* SnS2 (R-3m): r²SCAN+rVV10 density 4.38 g/cm³, decomposition energy (negative if stable) -86 meV per atom, cohesive energy E_c 3.73 eV per atom; vs expt.: SnS2 (P-3m1): density = 4.5 g/cm³ (288 to 298 K), cohesive energy = 3.49 eV per atom (heats of formation)
* ordered K0.875Li0.125Si (Pa-3, cubic): r²SCAN+rVV10 density 1.76 g/cm³, decomposition energy (negative if stable) -20 meV per atom, cohesive energy E_c 3.09 eV per atom
* Au2HfIn (Fm-3m): r²SCAN density 14.93 g/cm³, decomposition energy (negative if stable) 66 meV per atom, cohesive energy E_c 4.34 eV per atom, DOS at the Fermi level 0.27 per eV per atom
* rutile TiO2 (P42/mnm): r²SCAN+rVV10 density 4.28 g/cm³, cohesive energy E_c 6.91 eV per atom; vs expt.: density = 4.23 g/cm³ (rutile), cohesive energy = 6.6 eV per atom (rutile)
* Pd3Pb3Bi4 (R-3, rhombohedral), ISPIN = 1: r²SCAN+rVV10 density 11.13 g/cm³, cohesive energy E_c 3.44 eV per atom, DOS at the Fermi level 0.464 per eV per atom
* Hf5Ta2C6O2 (P-3m1, trigonal): r²SCAN density 12.04 g/cm³, decomposition energy (negative if stable) 82 meV per atom, cohesive energy E_c 8.08 eV per atom, DOS at the Fermi level 0.16 per eV per atom
* HoErOsB6 (Pbam): r²SCAN+rVV10 density 10.38 g/cm³, DOS at the Fermi level 0.067 per eV per atom
* Ag20Bi3PdF32 (I-42m): r²SCAN density 7.12 g/cm³, decomposition energy (negative if stable) 37 meV per atom, cohesive energy E_c 3.19 eV per atom
* ordered YGe0.125Si0.875 (C2, monoclinic): r²SCAN density 4.66 g/cm³, decomposition energy (negative if stable) 2 meV per atom, cohesive energy E_c 5.25 eV per atom, DOS at the Fermi level 0.45 per eV per atom
* AlNbTe2Br5 (C2/m, monoclinic): r²SCAN+rVV10 density 4.30 g/cm³, decomposition energy (negative if stable) 62 meV per atom, cohesive energy E_c 3.45 eV per atom
* Th2PO2 (P-3m1): r²SCAN density 9.19 g/cm³, decomposition energy (negative if stable) 116 meV per atom, cohesive energy E_c 7.29 eV per atom, DOS at the Fermi level 0.38 per eV per atom
* LaPdH3 (Pm-3m, cubic): r²SCAN density 7.28 g/cm³, cohesive energy E_c 3.57 eV per atom, DOS at the Fermi level 0.277 per eV per atom
* ordered In1.5Al0.5O3 (Pnma, orthorhombic): r²SCAN density 6.13 g/cm³, decomposition energy (negative if stable) 73 meV per atom, cohesive energy E_c 4.93 eV per atom
* Ba2ZnN2 (I4/mmm, tetragonal): r²SCAN density 5.43 g/cm³, decomposition energy (negative if stable) -55 meV per atom, cohesive energy E_c 3.64 eV per atom
* MoP (P-6m2, hexagonal): r²SCAN density 7.31 g/cm³, decomposition energy (negative if stable) -114 meV per atom, cohesive energy E_c 5.21 eV per atom, DOS at the Fermi level 0.37 per eV per atom; vs expt.: density = 7.34 g/cm³ (hexagonal, 298 K)
* AuCu3-type YPd3: r²SCAN density 9.87 g/cm³, decomposition energy (negative if stable) -109 meV per atom, cohesive energy E_c 4.99 eV per atom, DOS at the Fermi level 0.31 per eV per atom
* HfTaC2 (P4/mmm, tetragonal): r²SCAN density 13.59 g/cm³, cohesive energy E_c 8.29 eV per atom, DOS at the Fermi level 0.256 per eV per atom; vs expt.: Ta0.5Hf0.5C (alloy, rock salt, Fm-3m): density = 13.6 g/cm³ (X-ray diffraction)
* KGeTaO5 (P2_1/c, monoclinic): r²SCAN density 5.02 g/cm³, decomposition energy (negative if stable) -3 meV per atom, cohesive energy E_c 5.88 eV per atom
* TaPtSi (Pnma, orthorhombic): r²SCAN density 14.83 g/cm³, decomposition energy (negative if stable) -34 meV per atom, cohesive energy E_c 6.86 eV per atom, DOS at the Fermi level 0.48 per eV per atom
* Sr3CaHfO6 (R-3c): r²SCAN density 5.75 g/cm³, cohesive energy E_c 6.09 eV per atom
* CsAlAs2Se5 (P1, triclinic): r²SCAN density 4.11 g/cm³, decomposition energy (negative if stable) 20 meV per atom, cohesive energy E_c 3.20 eV per atom
* LiFeTiO4 (Pnma, orthorhombic): r²SCAN+U density 3.82 g/cm³, decomposition energy (negative if stable) 107 meV per atom
* CuMnAsO4 (Cmcm): r²SCAN+U density 5.22 g/cm³
* Ti2BiO (Cmcm): r²SCAN density 6.85 g/cm³, decomposition energy (negative if stable) 105 meV per atom, cohesive energy E_c 5.04 eV per atom, DOS at the Fermi level 0.56 per eV per atom